Task: estimate the r2SCAN result for WNa4O5 (space group I4/m, no. 87) (spin-restricted).
Answer: shear modulus 31 GPa and Young's modulus 79 GPa

Q: What does r2SCAN give for Al2Ni3 (space group R-3m, no. 166)?
A: The shear modulus is 62.4 GPa and the Young's modulus is 168 GPa.